An atomically thin sheet of titanium sulfide TiS2 [C2/m] (4 monolayers) was studied in r2SCAN+D3(BJ), where its cleaving energy equals 0.45 J/m².
Within rVV10, an atomically thin sheet of hafnium titanium telluride HfTiTe4 [P2/m] (1-layer-thick film) is found to have a cleaving energy of 0.45 J/m².
Within r2SCAN+D4, a sheet of Ga6Te4SeS [Cm] (2 layers) is found to have a cleaving energy of 0.24 J/m².
An atomically thin sheet of silver hafnium chloride Ag2HfCl6 [P-31m] (2 monolayers) was studied in r2SCAN+rVV10, where its cleaving energy equals 0.20 J/m².